Simulation summary

HSE06 predicts that hexagonal RbYO2 (P63/mmc) (keeping the CsYO2 lattice) has a computed band gap of 4.55 eV.